First-principles data

## MoOCl4 (space group P-1)
DFT-HSE06 results
calculated band gap: 2.35 eV